- B4 zinc(II) oxide, potassium-for-zinc substitution, charge 0, spin 1/2, about Cs symmetry, nucleus: Zn with 4 O at 1.93 to 2.04 Å, 2.04 Å from the atom with the most spin, mean of 2 alike: DD-PBE0 on HSE06 geometries ⁶⁷Zn quadrupolar coupling constant CQ 26.0 MHz, spin density integrated over the atom's Voronoi cell 0.001 electrons